H_i near the a-HfO2/1L-MoS2 interface, 0.4 Å on the monolayer MoS2 side of interface 2, bonded to 1 oxygen at charge +1 but to 1 hafnium at charge -1 by HISS (remark: one site in one model; a metastable level in HSE06; the same calculation in HSE06 missed its lab check) -> transition level above valence band of monolayer MoS2 (0/-1) 2.05 eV
H_i near the a-Al2O3/1L-MoS2 interface, host a-Al2O3, depth from interface 1: 2.4 Å, bonded neighbors: 1 O at q = +1, 1 H at q = -1 by HISS (remark: one site in one model; a metastable level in HSE06; the defect moves or rebonds away from this site; the same calculation in HSE06 missed its lab check) -> transition level above valence band of monolayer MoS2 (0/-1) 1.36 eV
O vacancy in the near-interface region of amorphous SiO2 on a single MoS2 layer, interface 2, depth 3.2 Å into a-SiO2, 2 silicon neighbors by TASK (remark: one site in one model; one charge is only metastable; not converged with the cell's size; the same calculation in HSE06 missed its lab check) -> transition level above valence band of monolayer MoS2 (+2/+1) -0.12 eV, transition level above valence band of monolayer MoS2 (+2/0) -0.68 eV